At the GGA-PBEsol level, monoclinic (P21/c) HfO2 with V on 12.5% of the cation sites and N on 6.25% of the anion sites (stress-free, one quasi-random Hf28V4O60N4 cell) (remark: not checked against measurements) shows a calculated bandgap (counting any defect levels) of 1.92 eV.